| crystal | theory | remark | harmonic free energy of adsorption at 10 Pa (200 °C) [eV] | harmonic free energy of adsorption at 10 Pa (300 °C) [eV] | harmonic free energy of adsorption at 10 Pa (400 °C) [eV] |
|---|---|---|---|---|---|
| AlH2(EtCp) adsorbed on Al/Ru-terminated RuAl(110) | rev-vdW-DF2 | this method missed its lab check on binding energies; an adsorbate's ring lies on the surface, and has nearly left its metal | -2.98 | -2.66 | -2.35 |
| CH₃CH₂CH₂CH₃ adsorbate on Ir(100) | r2SCAN+rVV10//rev-vdW-DF2 | the same calculation in rev-vdW-DF2 missed its lab check on binding energies | 0.37 | 0.61 | 0.84 |